With GGA-PBEsol, we obtain for CuTaS3 (space group Pnma) (-2.25% uniaxial strain along [001]) a longest distance from S to its first shell of neighbours of 2.653 Å.
Calculations on Sn5SSe2Te2 (space group Imm2) with GGA-PBEsol yield a longest distance from S to its first shell of neighbours of 3.053 Å.
Calculations on orthorhombic InSbS4 (space group #65) (at 6 GPa) with GGA-PBEsol yield a longest distance from S to its first shell of neighbours of 2.575 Å and a change in volume of -7.592 %.
With PBE+D3(BJ), we obtain for monoclinic HfSnS4 (space group #10) (+3% biaxial strain in the (100) plane) a longest distance from S to its first shell of neighbours of 2.653 Å and a strain normal to the (100) plane of -2.596 %.
Calculations on beta-K2Hg3Ge2S8 (-3% uniaxial strain along [100]) with GGA-PBEsol yield a longest distance from S to its first shell of neighbours of 2.459 Å and a mean transverse strain of 1.426 %.
Calculations on BeS2 (space group Cccm) (+4.5% biaxial strain in the (001) plane) with GGA-PBEsol yield a longest distance from S to its first shell of neighbours of 2.129 Å and a strain normal to the (001) plane of -4.285 %.
With rev-vdW-DF2, we obtain for orthorhombic GeS (space group #62) (+1.2% biaxial strain in the (100) plane) a longest distance from S to its first shell of neighbours of 2.478 Å and a strain normal to the (100) plane of -0.512 %.
With GGA-PBEsol, we obtain for monoclinic Ag6GeCrS8 (space group #6) (+2% biaxial strain in the (010) plane) a longest distance from S to its first shell of neighbours of 2.514 Å and a strain normal to the (010) plane of -2.849 %.
Calculations on monoclinic ordered InSe0.5S0.5 (space group #6) (+1.2% biaxial strain in the (001) plane) with PBE+D3(BJ) yield a longest distance from S to its first shell of neighbours of 2.566 Å and a strain normal to the (001) plane of -0.938 %.
Calculations on orthorhombic ordered GeS0.5Se0.5 (space group #31) with rVV10 yield a longest distance from S to its first shell of neighbours of 2.519 Å.
With r2SCAN+D3(BJ), we obtain for orthorhombic NbWMo2S8 (space group #25) (-1% biaxial strain in the (010) plane) a longest distance from S to its first shell of neighbours of 2.449 Å and a strain normal to the (010) plane of 0.325 %.
With rev-vdW-DF2, we obtain for monoclinic ordered MoS0.25Se0.25Te1.5 (space group #6) (+0.75% uniaxial strain along [010]) a longest distance from S to its first shell of neighbours of 2.446 Å and a mean transverse strain of -0.159 %.
With r2SCAN+D3(BJ), we obtain for TaMo2ReS8 (space group Pmm2) (-1% biaxial strain in the (010) plane) a longest distance from S to its first shell of neighbours of 2.438 Å and a strain normal to the (010) plane of 0.406 %.
With GGA-PBEsol, we obtain for LiScSTe (space group Pmm2) (-1% biaxial strain in the (001) plane) a longest distance from S to its first shell of neighbours of 2.466 Å and a strain normal to the (001) plane of 0.908 %.
With r2SCAN+rVV10, we obtain for SnGeSSe (space group Pm) (+1.5% biaxial strain in the (001) plane) a longest distance from S to its first shell of neighbours of 2.643 Å and a strain normal to the (001) plane of -0.872 %.
With r2SCAN+D3(BJ), we obtain for orthorhombic NbW2MoS8 (space group #25) a longest distance from S to its first shell of neighbours of 2.449 Å.
With rev-vdW-DF2, we obtain for monoclinic ordered GeS0.125Se0.875 (space group #6) (+1.2% biaxial strain in the (001) plane) a longest distance from S to its first shell of neighbours of 2.499 Å and a strain normal to the (001) plane of -0.443 %.
Calculations on orthorhombic Sb2S3 (space group #62) with PBE+D3(BJ) yield a longest distance from S to its first shell of neighbours of 2.670 Å.
With PBE+D3(BJ), we obtain for Mo2VReS8 (space group Pmm2) (+3% biaxial strain in the (010) plane) a longest distance from S to its first shell of neighbours of 2.428 Å and a strain normal to the (010) plane of -0.411 %.
With PBE+D3(BJ), we obtain for Mo3SnS8 (space group Imm2) (+1.5% biaxial strain in the (010) plane) a longest distance from S to its first shell of neighbours of 2.599 Å and a strain normal to the (010) plane of -0.730 %.
With r²SCAN, we obtain for α-CoSO4 (-2.4% biaxial strain in the (100) plane) a longest distance from S to its first shell of neighbours of 1.494 Å and a strain normal to the (100) plane of 1.556 %.
With PBE+D3(BJ), we obtain for WMoS2Se2 (space group Cm) (-0.8% uniaxial strain along [010]) a longest distance from S to its first shell of neighbours of 2.408 Å and a mean transverse strain of 0.169 %.
Calculations on demicheleite-(I) (BiSI) (space group #62) (-3% uniaxial strain along [100]) with r2SCAN+D3(BJ) yield a longest distance from S to its first shell of neighbours of 2.745 Å and a mean transverse strain of 0.768 %.
Calculations on monoclinic ordered Hf0.5Zr0.25Ti0.25S2 (space group #10) (-1% biaxial strain in the (001) plane) with PBE+D3(BJ) yield a longest distance from S to its first shell of neighbours of 2.537 Å and a strain normal to the (001) plane of 0.365 %.